Computed values

- BaGaSbO (R3m): DFT (r2SCAN) volume 26.2 Å³/atom